Simulation summary

According to CCSD(T)//ωB97X-D3(BJ), F-atom loss on electron ionization of gaseous S₂F₂ (products: SSF⁺ + F + 2 e⁻) (parent molecule: disulfur difluoride) (remark: not checked against measurements) has a minimum energy thermochemically required for the reaction at 0 K of 12.26 eV.

According to r2SCAN, Se on the O site in cubic Y₂O₃ (remark: this charge state isn't settled) has a net atomic charge of Se from Bader analysis, defect charge state -1 of -1.30 e.

At the LAK on r2SCAN geometries level, an O atom (bonded to 3 In and 1 Zn; 2.83 Å from the defect) at interstitial H (charge +1; as a hydroxyl; nearest metals Zn at 2.3 Å, Zn at 2.6 Å, In at 2.6 Å, In at 2.6 Å and Ga at 2.8 Å) in a-In–Ga–Zn–O with cation ratio In:Ga:Zn = 5:1:3 (remark: such values missed their lab check; a learned potential made the glass) shows a ¹⁷O quadrupole coupling C_Q (eQV_zz/h) of -1.57 MHz.

According to transition-state theory on r2SCAN+rVV10 (no better than guessing on published processes), the initial uptake of bis(2,4-dimethylpentadienyl)ruthenium with no inhibitor on bare Ru(0001) versus methylated amorphous SiO₂ (a model of SiOCH), with 2.8 Si-CH₃ and 1.4 OH per nm² (P_prec = 10 Pa) (remark: this method missed its lab check on sticking probabilities; first steps on ideal surfaces, not a film's selectivity; one patch of a glass that a learned potential made; the slab may have a lower form; this approach missed its lab check on selectivity; uptake on Ru(0001) may be too high; uptake on SiOCH may be too low) has a log10 of the uptake rate ratio of Ru(0001) to SiOCH at 150 °C of 10.8, a log10 of the uptake rate ratio of Ru(0001) to SiOCH at 250 °C of 9.5 and a log10 of the uptake rate ratio of Ru(0001) to SiOCH at 350 °C of 8.7.

At the ωB97M-V//ωB97X-D3(BJ) level, the gas-phase dissociative ionization e⁻ + AlH(SiMe3) → Al(SiMe3) + H⁺ + 2 e⁻ (remark: not checked against measurements) shows a minimum energy thermochemically required for the reaction at 0 K of 15.67 eV.

At the rev-vdW-DF2//r2SCAN+rVV10 level, the reaction MoOF4 → MoOF3* + F* on TiN (100), bare (1.16 nm² of surface per supercell) (remark: r2SCAN+rVV10 missed its lab check on barriers) shows an activation energy Ea referenced to the adsorbed state of 0.91 eV and an energy of the transition state with respect to the separated reactants of -3.25 eV.

At the HSE06 ΔSCF on r2SCAN+rVV10 geometries level, an In atom (bonded to 3 C, and to O of the surface) of intact adsorbed InMe3 on am-HfO₂ with a surface OH concentration of 6.7 per nm² (θ = 0.84 nm⁻²) (remark: its lab check passed, but had no case like this; one small patch, and a learned potential made the glass; its calibration, in a metal, may not carry over) shows a binding energy Eb of the indium 3d5/2 level with respect to the vacuum level of the surface without adsorbates (calibrated to one measured line) of 447.97 eV.

At the r2SCAN level, cubic Cu [No. 225] (uniaxial tension along [111] superimposed on a constant hydrostatic pressure of 8 GPa, other stress components relaxed, stress and strain relative to the hydrostatic state) shows a true stress σ at a tensile strain of 1% of 2.74 GPa, a true stress σ at a tensile strain of 2.5% of 6.65 GPa, a true stress σ at a tensile strain of 5% of 12.5 GPa, a true stress σ at a tensile strain of 7.5% of 17.6 GPa and a true stress σ at a tensile strain of 10% of 21.8 GPa.

According to one-shot HSE06 on r2SCAN+rVV10 orbitals and geometries, an isolated slab with 6 metal-atom layers built from bulk antipolar Pbca Hf₀.₅Zr₀.₅O₂ in the (100) orientation (indexed with a = 10.0 Å, b = 5.2 Å, c = 5.1 Å, alternating Hf/Zr planes, (1×2) surface cell, unpassivated) (remark: not checked against measurements; the k-mesh can miss a band edge) has a bulk-referenced electron affinity (average of the two surfaces) of 2.89 eV.

At the RPBE level, the migration of a substitutional Mg impurity atom into a neighboring V_Nb in cubic Nb [No. 229] (jump distance 2.86 Å, fractional displacement (0.5, 0.5, 0.5)) (remark: not checked against measurements) shows an activation barrier for the jump of 0.51 eV.

At the r2SCAN+rVV10 level, Ba-doped polar orthorhombic HfO₂ (Pca2₁) with Ba on 3.12% of cation sites and charge-compensating vacancies on 1.56% of O sites ((001) growth plane, +2% biaxial strain, disorder represented by a single quasi-random Hf₃₁BaO₆₃ supercell) shows an effective coordination number (ECN) of Ba of 7.0, an average bond length of Ba of 2.611 Å, an effective coordination number (ECN) of Hf of 6.5, an average bond length of Hf of 2.139 Å, an effective coordination number (ECN) of O of 3.3 and an average bond length of O of 2.140 Å.

According to CCSD(T)//PBE0-D3(BJ), the gas-phase reaction Se(OH) → Se + OH (remark: not checked against measurements) has a bond dissociation enthalpy (BDE) at 298 K of 265.5 kJ mol⁻¹.